* a-InGaZnO4 with OH coverage of 6.9 nm⁻², N atom (in C2H7InNO; bonded to 2 C and In, and to Ga of the surface) of the adsorbed product of the step O-In(NMe2)2* + H2O → O-In(NMe2)(OH)* + HNMe2 (earlier: In(NMe2)3 monomer binds at O-H and loses NMe2 as HNMe2), 0.86 nm⁻² coverage: HSE06 ΔSCF on r²SCAN+rVV10 geometries (remark: not checked against measurements; one small patch, and a learned potential made the glass; the surface is metastable, as it has a lower form; the product may have lower forms) core-level N 1s binding-energy shift (relative to N bonded to 2 C and In in gaseous In(NMe2)3) 0.63 eV
* alpha-quartz SiO2 (space group P3221, #154), defect pair of a boron-on-silicon substitution and a nitrogen-on-oxygen substitution (B_Si–N_O), charge 0, spin 1, about C1 symmetry, nucleus: O with 1 B at 1.43 Å and 1 Si at 1.61 Å, 2.34 Å from the atom with the most spin: HSE06 (remark: the ground state is unsure; HSE06, which gave the structure, may spread the hole too far) site-projected net spin of p character (PAW sphere) 0.090 electrons